When orthorhombic GeO4Ti [Cmmm, No. 65] (at 15 GPa) is calculated with r2SCAN (remark: without LO-TO splitting), the highest phonon wavenumber at q = 0 (without LO–TO splitting) is 896 cm-1.
When rhombohedral CaPbTe2 [R-3m, No. 166] is calculated with PBEsol, the Debye temperature ΘD from the average sound velocity is 200.1 K.
When tetragonal Hf2RhTi [P4/mmm, No. 123] (on the lattice of Hf2ZrRh) is calculated with r2SCAN-L (remark: doubtful), the Fermi velocity averaged over the Fermi surface is 2.446 10⁵ m/s.
We ran PET-OMat-S (machine-learned potential) on cubic V3W5 [Im-3m, No. 229] (-0.75% biaxial strain in the (110) plane) and found that its elastic strain energy is 1.793 meV/atom and its average of the two in-plane principal stresses (tension taken as positive) is -2.600 GPa.
We ran HSE06+D3 on HfSnSSe3 [P3m1] (at 4 GPa) and found that its lattice parameter a is 3.670 Å, its lattice constant c is 11.57 Å, its ρ is 6.966 g/cm^3, its mean nearest-neighbour (NN) spacing is 2.610 Å, its smallest first-neighbour distance of tin is 2.557 Å and its longest Sn bond length in the first coordination shell is 2.645 Å.
We ran r2SCAN on Ba2GaNbO6 [Fm-3m] (+3% biaxial strain in the (111) plane, other dimensions held) and found that its elastic strain energy is 28.32 meV/atom and its average of the two in-plane principal stresses (tension taken as positive) is 10.73 GPa.
When NaLiSeO4 [F-43m] is calculated with MN15-L, the calculated minimum direct band gap is 2.242 eV.
When tetragonal Al3GdIn [I4mm, No. 107] is calculated with SevenNet-l3i5 (machine-learned potential) (remark: not the ground state; without LO-TO splitting), the highest phonon wavenumber at q = 0 (without LO–TO splitting) is 353 cm-1.